Computed values

A surface Mo atom (bonded to H, 2 O and 10 Mo; 1.1 Å below the adsorbate-free surface's top heavy atom) beside reacted SiH3(NMe2) (split into C2H8NSi (on Mo and O) and H (on Mo)) on O(2×1)/Mo(110) with threefold-hollow adsorption at θ_O = 0.5 (coverage 0.89 per nm²) was studied in r²SCAN on r²SCAN+rVV10 geometries (remark: other products may be lower), where its ground-state partial charge on Mo from Bader analysis equals 0.63 e and its final-state Bader charge of Mo, including the core-hole charge equals 0.18 e.